aminated monoclinic HfO2(001) with 3.8 × 10¹⁴ cm⁻² bridging NH2 and 3.8 × 10¹⁴ cm⁻² bridging OH, reaction Ru(tmm)(CO)3 → Ru(tmm)(CO)2* + CO (Ru(tmm)(CO)3 = tricarbonyl(trimethylenemethane)ruthenium), simulation cell cross-section 1.06 nm² / ωB97M-V//r²SCAN+rVV10 (remark: not checked against measurements; the slab has a lower form) / E(adsorbed products) − E(separated reactants) 0.25 eV / ΔE_rxn (separated reactants → separated products) 0.52 eV / reaction energy from the separated reactants to the separated products, with the surface annealed 0.47 eV / product desorption energy 0.27 eV
bare TiN(100), reaction [C4H7O2]* + MoO2Cl2 → Cl* + [C4H7O2]MoO2Cl* at a full inhibitor layer of butanoic acid (bound by nPrCOOH → C4H7O2* + ½ H2; 5.6 per nm²), 1.78 nm² cell / rev-vdW-DF2//r²SCAN+rVV10 (remark: not checked against measurements; in the adsorbed product the ligand only bridges to the surface) / E(adsorbed products) − E(separated reactants) 0.72 eV
methylated amorphous SiO2 (a model of SiOCH), with 2.8 Si-CH3 and 1.4 OH per nm², carrying the product of O-H* + CoCp(CO)2 → O-Co(CO)2* + CpH, reaction Co(CO)2* + H2 → Co(CO)(H2)* + CO (with the co-reactant's H-H bond parted), 1.45 nm² cell / r²SCAN+rVV10 (remark: not checked against measurements; a structure isn't fully relaxed; one patch of a glass that a learned potential made; the slab may have a lower form) / ΔE_rxn (separated reactants → separated products) 1.21 eV